Simulation summary

r²SCAN+rVV10 gives an unsupported (111) nanosheet comprising 6 cationic layers of orthorhombic Pca21-ZrO$_{2}$ (polar c axis, 1×2 supercell, 2 OH⁻ adsorbed on the positive surface and as many H⁺ on the negative, 2 Y substituting for Zr and 1 O vacancy, all per 92 Å² cell, dopants in the central layers) (remark: not checked against measurements; sensitive to the arrangement of H; the k-mesh can miss a band edge) an ionization potential (IP) on the positive-polarization side of 6.15 eV, an ionization energy of the negative polar surface of 6.24 eV, a depth of the conduction band minimum below the vacuum level of the positive polar face of 2.07 eV, an electron affinity (negative polarization face) of 2.16 eV and a calculated bandgap energy (counting any surface states) of 4.08 eV. LAK on r²SCAN geometries predicts that an O atom (bonded to 1 Ga and 3 Zn; 3.99 Å from the defect) at an O vacancy holding one H (charge -1; as H on metal; the missing O was bonded to 1 Ga and 2 Zn; nearest metals Zn at 1.5 Å, Zn at 2.1 Å, Ga at 2.7 Å, Ga at 2.9 Å and Ga at 3.4 Å) in amorphous Ga-Zn oxide (Ga:Zn = 1:1) (remark: such values missed their lab check; a learned potential made the glass; metals trap two of the electrons) has a NQCC C_Q for ¹⁷O of 3.88 MHz. harmonic transition-state theory on rev-vdW-DF2 gives the decomposition of surface-bound N$_{2}$O to surface-bound NO and N on Mo(110) with 10.7 coadsorbed CO per nm² (lateral cell area: 1.12 nm²) (remark: this method missed its lab check on clean surfaces' barriers; an adsorbed state may be short-lived; the barrier may be too high, as the path starts above the reactants' lowest state) a base-10 logarithm of the forward reaction rate constant in s⁻¹ at 200 °C of 7.0, a base-10 logarithm of the forward reaction rate constant in s⁻¹ at 300 °C of 8.2 and a base-10 logarithm of the forward reaction rate constant in s⁻¹ at 400 °C of 9.0. LAK on r²SCAN geometries predicts that a Zn atom (bonded to 4 O; 3.94 Å from the defect) at an O vacancy (charge +2; the missing O was bonded to 2 Ga and 1 Zn; nearest metals Zn at 1.9 Å, Ga at 2.5 Å, Ga at 2.8 Å, Ga at 2.8 Å and Ga at 3.2 Å) in amorphous Ga-Zn oxide (Ga:Zn = 2:1) (remark: such values missed their lab check; a learned potential made the glass) has a nuclear quadrupole coupling constant C_Q of ⁶⁷Zn of 51.4 MHz. DFT (r2SCAN) gives an O atom (bonded to 4 In; 2.66 Å from the defect) at an O vacancy holding one H (charge +1; as H on metal; the missing O was bonded to 3 In; nearest metals In at 2.1 Å, In at 2.2 Å, In at 2.5 Å, Zn at 3.1 Å and Zn at 3.1 Å) in amorphous ternary oxide containing indium and zinc in a mole ratio of 2 to 1 (remark: such values missed their lab check; a learned potential made the glass) a NQCC C_Q for ¹⁷O of 1.27 MHz and a η$_{Q}$ of 0.63. RPBE//r²SCAN+rVV10 predicts that the reaction Cl* + H* → HCl(g) (recombinative desorption) at facing atoms of two dimer rows (Ge-Cl and Sn-H) on otherwise clean Ge(001)-2×1 (2.56 nm² cell) (remark: r2SCAN+rVV10 missed its lab check on barriers) has an E$_{a}$ of 0.91 eV, a reverse barrier from the adsorbed products of 0.28 eV and an overall reaction barrier, maximum energy rise from any state to a subsequent state, including product desorption of 0.91 eV. r²SCAN with semicore states predicts that an O atom (bonded to 3 In at 2.07 to 2.14 Å) in amorphous In-Ga-Zn oxide (In:Ga:Zn = 4:1:1) (defect-free, quenched sample 7) (remark: such values missed their lab check; a learned potential made the glass) has a NQCC C_Q for ¹⁷O of 4.11 MHz. LDA on r²SCAN+rVV10 geometries gives a shorted capacitor of polar (Pca21) Hf0.5Zr0.5O2 (001) between N-ended VN(111) electrodes (8 cation planes thick, ordered alloy, rock-salt VN strained to fit the film, abrupt single-domain model, polarization counted from cubic fluorite) (remark: not checked against measurements; an electrode reconstructed; sensitive to spin) a through-thickness electric field in the film (positive along P, negative against it) of 8.1 MV/cm. LAK on r²SCAN geometries predicts that an O atom (bonded to 3 Ga at 1.90 to 1.94 Å) in a-InGaZnO (In:Ga:Zn = 1:4:1) (undefected host, quenched structure no. 7) (remark: such values missed their lab check; a learned potential made the glass) has a NQCC C_Q for ¹⁷O of 5.33 MHz. HSE06-D3(BJ)//r²SCAN+rVV10 predicts that the etch step (*O)3SiF + HF(g) + HF(g) → (*O)2SiF2 + *OH + HF(g) (HF breaking the Si-O back bond, with a second HF as the proton's relay; once the site has reacted with 1 HF) on bare (0001) surface of α-quartz SiO$_{2}$, capped by siloxane (Si–O–Si) bridges (1.44 nm² slab model) (remark: one edge is a state of the slab's back) has a calculated band gap of the thin slab before the reaction step, including surface states of 7.43 eV, a pre-reaction highest occupied energy level of the slab with respect to vacuum of -9.56 eV, an E$_{LUMO}$ (slab, before reaction, vs. vacuum) of -2.13 eV, a calculated E$_{LUMO}$ − E$_{HOMO}$ of the reacted thin slab (surface states counted, any gas product removed) of 7.37 eV, a highest occupied eigenvalue of the reacted slab, referenced to the vacuum level, with no gas-phase products present of -9.48 eV and a lowest unoccupied eigenvalue of the reacted slab, referenced to the vacuum level, with no gas-phase products present of -2.11 eV. optB88-vdW//rev-vdW-DF2 predicts that CH2OH adsorbed on Rh(111) precovered with 1.9 (MeCp) per nm² (1.57 nm² cell) (remark: the same calculation in rev-vdW-DF2 missed its lab check on clean surfaces) has a formation energy relative to CH$_{4}$(g), H$_{2}$O(g) and H$_{2}$(g) of 0.96 eV. r²SCAN+rVV10 predicts that Ni_2 on F-terminated TiN(111), F filling every site of the next N layer (most stable isomer not lying flat on the surface) (remark: an idealized termination) has a closest Ni···Ni contact within the cluster of 2.13 Å, a shortest adsorbate–F(surface) distance of 2.18 Å, a Σq_Bader over the cluster atoms of 0.34 e, a cluster net spin magnetic moment from Hirshfeld analysis of 2.4 μB and an E$_{adh}$ (vs. isolated cluster at its as-adsorbed geometry, positive if bound) of 0.69 eV. r²SCAN-D4/SMD//B3LYP-D4 gives OH⁻-mediated Si–O bond scission in the SiO$_{2}$ model cluster Si(OH)F$_{2}$-OSiH$_{3}$ in water (+1 explicit H2O, [etchant] = 1 M, associative route) (remark: this method missed its lab check; with so few waters the barrier may be far off) a free energy of activation ΔG$_{act}$ (25 °C, max. rise from reactants or any prior minimum) of 54.2 kJ/mol and a log10 k (Eyring, per bond, k in s⁻¹, 25 °C, 1 M etchant) of 3.3. transition-state theory on RPBE//r²SCAN+rVV10 predicts that the reaction GaCl3(g) → GaCl2* + Cl* (dissociative adsorption; GaCl2 goes to the As atom and Cl to the Ga atom) at two bonded surface atoms (bare Ga and bare As) on adsorbate-free GaAs(110) (lateral cell area of 1.35 nm²) (remark: r2SCAN+rVV10 missed its lab check on barriers) has a log10 of the rate coefficient in s⁻¹ for crossing the barrier out of the adsorbed state at 400 °C of 8.4, a log10 of the rate coefficient in s⁻¹ for crossing the barrier out of the adsorbed state at 550 °C of 9.2 and a log10 of the rate coefficient in s⁻¹ for crossing the barrier out of the adsorbed state at 700 °C of 9.8. RPBE predicts that an Ni-site Al substitution at the coincidence interface joining Pnma NiSi(010) to Ta-terminated WC-type TaN(0001) (one impurity atom per 1.42 nm², near-coincidence match of 5:19 surface cells, in-plane rotation 7.4°, misfit accommodated by straining TaN 3.5% and -3%) (remark: the same calculation in r2SCAN missed its lab check; an idealized interface, with no sites tried inside the TaN; the conductor would break within itself first) has a change in ideal work of separation per segregant atom, Rice-Wang thermodynamic model, segregant on the TaN fracture surface (negative if embrittling) of 0.33 eV. HSE06 on r²SCAN geometries predicts that a Zn atom (bonded to 4 O; 2.57 Å from the defect) at interstitial H (charge -1; as a hydroxyl; nearest metals Zn at 2.5 Å, Zn at 2.6 Å, Ga at 2.7 Å, Zn at 2.7 Å and Ga at 2.7 Å) in amorphous ternary oxide containing gallium and zinc in a mole ratio of 1 to 2 (remark: such values missed their lab check; a learned potential made the glass; metals trap two of the electrons, and in HSE06 such forms are almost never as stable as charge +1; includes a lasting rearrangement of the glass) has a nuclear quadrupole coupling constant C_Q of ⁶⁷Zn of -10.5 MHz. ωB97M-V/C-PCM//B3LYP-D4 gives HF$_{2}$⁻ attack on SiH(SiH$_{3}$)$_{2}$-H (a cluster representing silicon) with Si–H cleavage in water (+1 explicit H2O, [etchant] = 1 M, associative route) (remark: this method missed its lab check; rough, as its top isn't a saddle; with so few waters the barrier may be far off) a log10 k (Eyring, per bond, k in s⁻¹, 25 °C, 1 M etchant) of -1.9. r²SCAN+rVV10 predicts that the band of the C-C stretch of CH bonded to two C (mixed with the bend of CH bonded to two C; the highest in wavenumber of 4 such; 2 modes per cell) at the reacting site after the step Si-H* + SiPh(OMe)3 → Si-SiPh(OMe)2* + MeOH on Si(100)-(2×1) with the dangling bond of each dimer atom saturated by H (A$_{cell}$ = 1.2 nm²) (remark: the product may have lower forms) has a mean bond length ⟨r⟩ of the stretching bonds of 1.393 Å, an interatomic force constant along the bond axis, from the Cartesian Hessian of 31.9 eV/Å² and a participation of the named motion in the band of 71 %. DFT (r2SCAN) predicts that an O atom (bonded to 2 In and 1 Ga; 2.83 Å from the defect) at an O vacancy holding one H (charge +1; as H on metal; the missing O was bonded to 1 In and 2 Ga; nearest metals Ga at 1.8 Å, Ga at 2.2 Å, In at 3.3 Å, In at 3.4 Å and Ga at 3.5 Å) in a-InGaZnO (In:Ga:Zn = 1:2:1) (remark: not checked against measurements; a learned potential made the glass; without the cell's charged background, about 0.2 eV higher per unit of positive charge; with the core hole its sign may differ) has an O 1s binding energy shift without final-state effects, relative to the O average in the defect-free film of 0.02 eV and a change in the atom's initial-state O 1s binding energy on introducing the defect of 0.25 eV. RPBE//rev-vdW-DF2 gives the elementary step C$_{2}$H$_{6}$* → C$_{2}$H$_{5}$* + H* on the Al/Cu-terminated θ-CuAl$_{2}$(101) surface (remark: the reactant is unbound in this method, so this means little) an E$_{TS}$ − E$_{IS}$, with the adsorbed reactant as initial state of 1.82 eV. HSE06 on r²SCAN geometries gives a Ga atom (bonded to 4 O; 3.95 Å from the defect) (the higher in coupling of 2 such) at interstitial H (charge -1; as a hydroxyl; nearest metals Ga at 2.5 Å, In at 2.7 Å, Ga at 3.1 Å, In at 3.2 Å and Ga at 3.2 Å) in amorphous ternary oxide containing indium and gallium in a mole ratio of 1 to 2 (remark: such values missed their lab check; a learned potential made the glass; the structure isn't a minimum in HSE06; metals trap two of the electrons, and in HSE06 such forms are almost never as stable as charge +1; includes a lasting rearrangement of the glass) a C_Q(⁷¹Ga) of 19.0 MHz. HSE06 + one-dimensional multiphonon theory gives a Co$_{Al}$ center in alpha-alumina (No. 167) (total magnetization (μB): 2 for q = 0, 3 for q = -1, metastable minimum for q = 0) (remark: a lower electronic state was found; from an extrapolated curve; other routes probably dominate; such values missed their lab check badly, and real capture can be far faster) a direct MPE hole capture cross section at 300 K (initial charge -1) of 4.4e-19 cm², a direct MPE hole capture cross section at 150 K (initial charge -1) of 5e-19 cm², a direct MPE hole capture cross section at 450 K (initial charge -1) of 6.5e-19 cm², a hole capture coefficient C$_{p}$ at 300 K by direct multiphonon capture, initial charge state -1 of 3.5e-12 cm³/s and an activation energy of the hole capture cross section near 300 K for charge state -1 of 0.01 eV. HSE06 on r²SCAN geometries predicts that an In atom (with a share of the trapped electrons; neighbours O at 2.16, 2.17 and 2.57 Å; H at 1.74 Å; nearest metal In at 2.76 Å; 1.53 Å from the defect) at an O vacancy with one H 2.4 Å away (charge -1; as H on metal; the missing O was bonded to 2 In, 1 Ga and 1 Zn; the metals nearest to the vacant site are In at 1.5 Å, In at 1.8 Å, Zn at 2.6 Å, Ga at 2.9 Å and Zn at 3.7 Å) in a-InGaZnO (In:Ga:Zn = 5:1:3) (remark: such values missed their lab check, which had only other elements; a learned potential made the glass; it may ionize in a larger cell; metals trap two of the electrons, and in HSE06 such forms are almost never as stable as charge +1) has a ¹¹⁵In nuclear quadrupole coupling constant (C_Q) of -400 MHz and a η$_{Q}$ of 0.60. HISS gives a vanadium-for-Mg substitution in periclase (magnesium oxide) (spin magnetic moments of 0 and 1 μB in charge states +3 and +2, respectively) (remark: this method missed its lab check) a (3+/2+) triple donor level above the valence band of 0.45 eV and a (3+/2+) triple donor level below the conduction band of 7.36 eV. PW6B95-D3(BJ)//ωB97X-D3(BJ) gives the reactant adduct of the vapor-phase abstraction step WOF$_{4}$ + GeH$_{3}$ → WOF$_{3}$ + GeH$_{3}$F (calculated as a doublet) (remark: not checked against measurements; strong spin-orbit coupling is left out) an enthalpy relative to the separated reactants at 298 K of -22.8 kJ/mol. HSE06 on r²SCAN+rVV10 geometries gives Zr-substituted wurtzite Zn$_{0.67}$Mg$_{0.33}$O (cation-site fraction 4.17%) with compensating cation vacancies (cation-site fraction 4.17%) (σ = 0, Zn$_{28}$Mg$_{16}$Zr$_{2}$O$_{48}$ SQS (one configuration), homogeneous P reversal, wurtzite → h-BN-like → inverted wurtzite) a calculated bandgap energy (at the transition state) of 3.48 eV. rev-vdW-DF2 gives the reaction Si3H8* → SiH3SiHSiH3* + H* on Ni/Si-terminated NiSi(111) precovered with 2.6 PF3 per nm² (1.16 nm² cell) (remark: this method missed its lab check on clean surfaces' barriers) a reverse reaction barrier with respect to separately adsorbed products of 1.52 eV. hybrid DFT (HSE06) gives a nearest-neighbor Be$_{Al}$–Hf$_{Al}$ pair in wurtzite aluminum nitride (lowest-energy configuration for each charge state) (remark: not checked against measurements) a defect relaxation volume in charge state +1 at E$_{F}$ = E$_{VBM}$ of 6.2 Å³, a defect relaxation volume in charge state +1 at E$_{F}$ = E$_{CBM}$ of 13.2 Å³, a linear strain dependence of the formation energy under in-plane biaxial tension on (001), defect charge +1, Fermi level pinned at the valence band edge of -32 meV/%, a dE_f/dε for uniaxial stress ∥ [100] (ε > 0 in tension, q = +1, E$_{F}$ = E$_{VBM}$, min. over orientations) of -14 meV/% and a formation energy change per unit tensile strain under [100] uniaxial stress, highest value over orientations, q = +1, E$_{F}$ at the valence band maximum of -9 meV/%. PBEsol ΔSCF on HSE06 geometries predicts that a Hf atom (bonded to 6 O at 1.94 to 2.54 Å and 1 H at 2.10 Å; bonded to the added H; 1.3 Å into the orthorhombic Hf0.5Zr0.5O2 from the interface) at an O vacancy with added H (charge -1; 0.3 Å into the amorphous SiO2 from the interface) in a stack of (100)-oriented orthorhombic Hf$_{0.5}$Zr$_{0.5}$O$_{2}$ on amorphous SiO$_{2}$ (remark: atoms' shifts narrowly missed their lab check; one small model of the interface; the alloy is an ordered stand-in; atoms move off their sites; the frozen core made Hf's shifts 21% too large in test molecules) has a Hf 4f BE shift with respect to the mean line of pristine o-Hf$_{0.5}$Zr$_{0.5}$O$_{2}$ of -0.71 eV, an initial-state contribution to the Hf 4f core-level shift, referenced to the mean line in defect-free orthorhombic Hf$_{0.5}$Zr$_{0.5}$O$_{2}$ of -0.63 eV and a final-state term of ΔE$_{B}$(Hf 4f) relative to the mean E$_{B}$ inside defect-free orthorhombic Hf$_{0.5}$Zr$_{0.5}$O$_{2}$ of -0.08 eV. PBEsol on HSE06 geometries predicts that a nearest-neighbor Ti$_{Hf}$–H$_{i}$ pair in hafnium oxide (No. 29) (charge -3, spin 1, about C1 symmetry, nucleus: H with 2 Hf at 1.96 to 1.97 Å and 2 O at 2.15 to 2.17 Å, part of the defect, 2.62 Å from the atom with the most spin) (remark: the electron may be partly the host's own) has an isotropic ¹H HFCC a$_{iso}$ of -1.82 MHz, a ¹H anisotropic hyperfine constant b (A∥ = a + 2b) of 3.95 MHz and a net spin within the atom's Voronoi cell of 0.026 electrons. transition-state theory on RPBE predicts that a single adatom of Nb at a step of type A (square microfacet) on Co(0001) (remark: the same calculation in r2SCAN+rVV10 missed its lab check on barriers) has a rate constant k(25 °C) per path for hops along the step's lower edge of 2.1e+06 s⁻¹, a rate constant k(100 °C) per path for hops along the step's lower edge of 3.6e+07 s⁻¹, a rate constant k(250 °C) per path for hops along the step's lower edge of 9.1e+08 s⁻¹ and a rate constant k(400 °C) per path for hops along the step's lower edge of 5.5e+09 s⁻¹. TASK on r²SCAN geometries gives MgZnO$_{2}$, Pmc2₁ phase, with 6.25% of Mg replaced by Ta (1.3 × 10^21 cm^-3) (ordered alloy, periodic array of neutral dopants, at the undoped r2SCAN lattice, site symmetry 1, no spin-orbit coupling) (remark: not checked against measurements; another form is close in energy, and other methods may prefer it) a doped-to-undoped band velocity ratio at the Fermi surface, corrected for supercell band folding of 0.73, a spectral weight of the unfolded band at the Fermi surface of 72 %, a Ta band character at E$_{F}$ of 22 % and a percentage contribution of the replaced atom to the undoped band at the Fermi level of 0.5 %.